{"compound": "monoclinic HgCu2GeSe3Te", "space_group": "Cm", "method": "DFT-PBEsol", "E_f [eV atom⁻¹]": -0.20}